Simulation summary

bare RuO2(110), ordered monolayer of the carboxylic acid C7H6O2 (R-COOH → RCOO* + H*, R = phenyl, H* on a surface anion), 5.1 molecules per nm², 2 per cell by rev-vdW-DF2 (remark: not checked against measurements; r2SCAN+rVV10's magnetism here may be an artefact) → substrate workfunction (WF) before SAM deposition 5.68 eV
bare Ir(111), ordered monolayer of the thiol C7H8S (R-SH → RS* + ½ H2, R = benzyl), 3.93 molecules per nm², 2 per cell by r²SCAN+rVV10 on rev-vdW-DF2 geometries (remark: not checked against measurements) → substrate workfunction (WF) before SAM deposition 5.65 eV
bare WC(0001), ending in W, ordered monolayer of the thiol C8H18S (R-SH → RS* + ½ H2, R = octyl), 3.9 molecules per nm², 2 per cell by optB88-vdW on rev-vdW-DF2 geometries (remark: not checked against measurements; noisy by about 0.05 eV) → substrate workfunction (WF) before SAM deposition 5.10 eV
Cu(110) (clean surface), ordered monolayer of the phosphonic acid C4H11O3P (R-PO(OH)2 → RPO3H* + ½ H2, R = butyl), surface density 4.46 molecules per nm², 2 in each cell by r²SCAN+rVV10 on rev-vdW-DF2 geometries (remark: not checked against measurements) → substrate workfunction (WF) before SAM deposition 4.55 eV
uncoated RuAl(110) substrate, ordered monolayer of the carboxylic acid C11H5F17O2 (R-COOH → RCOO* + ½ H2, R = 1H,1H,2H,2H-perfluorodecyl), surface density 2.28 molecules per nm², 2 in each cell by optB88-vdW on rev-vdW-DF2 geometries (remark: not checked against measurements; r2SCAN+rVV10's magnetism here may be an artefact; noisy by about 0.05 eV) → substrate workfunction (WF) before SAM deposition 4.93 eV
Mo(110) (clean surface), ordered monolayer of C6H6O (R-OH → RO* + ½ H2, R = phenyl), surface density 4.09 molecules per nm², 2 in each cell by BEEF-vdW on rev-vdW-DF2 geometries (remark: not checked against measurements) → substrate workfunction (WF) before SAM deposition 4.80 eV
clean β-Mo₂N(001) slab, ordered monolayer of the thiol C18H38S (R-SH → RS* + ½ H2, R = octadecyl), surface density 3.69 molecules per nm², 2 in each cell by r²SCAN+rVV10 on rev-vdW-DF2 geometries (remark: not checked against measurements; r2SCAN+rVV10's magnetism here may be an artefact) → substrate workfunction (WF) before SAM deposition 3.80 eV
bare Ta(110), ordered monolayer of the alcohol C10H5F17O (R-OH → RO* + ½ H2, R = 1H,1H,2H,2H-perfluorodecyl), 3.72 molecules per nm², 2 per cell by optB88-vdW on rev-vdW-DF2 geometries (remark: not checked against measurements; noisy by about 0.05 eV) → substrate workfunction (WF) before SAM deposition 4.99 eV